orthorhombic perovskite PrGaO3; r2SCAN; single-crystal elastic constant C11: 253 GPa; single-crystal elastic constant C12: 116 GPa; single-crystal elastic constant C13: 128 GPa; single-crystal elastic constant C22: 289 GPa; single-crystal elastic constant C23: 150 GPa; single-crystal elastic constant C33: 331 GPa
SrMoF7 [#4]; r2SCAN+U; single-crystal elastic constant C11: 78.2 GPa; single-crystal elastic constant C12: 46.4 GPa; single-crystal elastic constant C13: 43.4 GPa; single-crystal elastic constant C22: 108 GPa; single-crystal elastic constant C23: 37.7 GPa; single-crystal elastic constant C33: 101 GPa
La2CuAu2 [#12]; r2SCAN; single-crystal elastic constant C44: 17.8 GPa; single-crystal elastic constant C55: 23.5 GPa; single-crystal elastic constant C66: 13.0 GPa; single-crystal elastic constant C15: 12.2 GPa; single-crystal elastic constant C25: 10.4 GPa; single-crystal elastic constant C35: 4.9 GPa
La13Zn2 [#2]; r2SCAN; single-crystal elastic constant C45: 0.5 GPa; single-crystal elastic constant C46: 0.6 GPa; single-crystal elastic constant C56: -0.1 GPa
Ir2Zn2B [#63]; r2SCAN; single-crystal elastic constant C11: 476 GPa; single-crystal elastic constant C12: 120 GPa; single-crystal elastic constant C13: 127 GPa; single-crystal elastic constant C22: 342 GPa; single-crystal elastic constant C23: 174 GPa; single-crystal elastic constant C33: 306 GPa
SrTaON2 [#12]; r2SCAN; single-crystal elastic constant C11: 246 GPa; single-crystal elastic constant C12: 103 GPa; single-crystal elastic constant C13: 79.6 GPa; single-crystal elastic constant C22: 172 GPa; single-crystal elastic constant C23: 86.7 GPa; single-crystal elastic constant C33: 175 GPa
Sr3In2Ga3 [Cmcm]; r2SCAN; single-crystal elastic constant C44: 28.9 GPa; single-crystal elastic constant C55: 36.9 GPa; single-crystal elastic constant C66: 32.5 GPa
Er2Mo2C3 [#12]; r2SCAN; single-crystal elastic constant C11: 298 GPa; single-crystal elastic constant C12: 105 GPa; single-crystal elastic constant C13: 129 GPa; single-crystal elastic constant C22: 305 GPa; single-crystal elastic constant C23: 65.9 GPa; single-crystal elastic constant C33: 378 GPa
CaAg6Al6 [#71]; r2SCAN; single-crystal elastic constant C44: 32.8 GPa; single-crystal elastic constant C55: 36.0 GPa; single-crystal elastic constant C66: 35.7 GPa
MoIr2Zn2 [Cmmm]; r2SCAN (remark: elastically unstable); single-crystal elastic constant C11: 397 GPa; single-crystal elastic constant C12: 129 GPa; single-crystal elastic constant C13: 72.4 GPa; single-crystal elastic constant C22: 245 GPa; single-crystal elastic constant C23: 117 GPa; single-crystal elastic constant C33: 361 GPa
CsMoO2F3 [#74]; r2SCAN; single-crystal elastic constant C11: 57.1 GPa; single-crystal elastic constant C12: 15.0 GPa; single-crystal elastic constant C13: 16.7 GPa; single-crystal elastic constant C22: 40.4 GPa; single-crystal elastic constant C23: 9.1 GPa; single-crystal elastic constant C33: 36.7 GPa
LaAs2P [Pm]; r2SCAN; single-crystal elastic constant C11: 115 GPa; single-crystal elastic constant C12: 46.2 GPa; single-crystal elastic constant C13: 43.1 GPa; single-crystal elastic constant C22: 122 GPa; single-crystal elastic constant C23: 29.1 GPa; single-crystal elastic constant C33: 125 GPa